Computed values

monoclinic ZrO₂ [P2₁/c, monoclinic], Cl(O)–Si(Zr), charge 0, spin 1/2, on the O site with 3 Zr at a mean 2.09 Å, about C1 symmetry, nucleus: Zr with 6 O at 2.11 to 2.30 Å and 1 Cl at 2.54 Å, with the most spin / DD-PBE0 on HSE06 geometries (remark: not checked against measurements; this charge is never the stable one) / quadrupolar coupling constant of ⁹¹Zr: -24.2 MHz
Hf1 O4 Zr1 [Pc, monoclinic], Al(Hf)–Al(Zr), polar orthorhombic phase, Hf and Zr in alternate (001) planes, charge -1, spin 1/2, about C1 symmetry, nucleus: Zr with 7 O at 2.01 to 2.40 Å, 2.4 Å from the atom with the most spin / PBEsol on HSE06 geometries (remark: this charge is never the stable one) / quadrupolar coupling constant of ⁹¹Zr: -46.5 MHz / integrated spin magnetization in the atom's Voronoi volume: -0.006 electrons
Al1 N1, Mg(Al)–Zr(Al), charge -1, spin 1/2, about Cs symmetry, nucleus: Zr with 5 N at 1.99 to 2.73 Å, part of the defect and with the most spin / PBEsol on HSE06 geometries (remark: not checked against measurements) / quadrupolar coupling constant of ⁹¹Zr: -26.7 MHz
zircon (ZrSiO₄), N(O)–P(Si), charge +1, spin 1/2, about Cs symmetry, nucleus: Zr with 7 O at 2.12 to 2.42 Å and 1 N at 2.33 Å, 2.33 Å from the atom with the most spin / r²SCAN on HSE06 geometries / quadrupolar coupling constant of ⁹¹Zr: -32.3 MHz / integrated spin magnetization in the atom's Voronoi volume: -0.013 electrons
alpha-Al₂O₃ [R3̄c, rhombohedral], Ca(Al)–Zr(Al), charge -1, spin 1/2, about C3 symmetry, nucleus: Zr with 6 O at 2.07 to 2.14 Å, part of the defect and with the most spin / PBEsol on HSE06 geometries (remark: not checked against measurements) / quadrupolar coupling constant of ⁹¹Zr: 12.6 MHz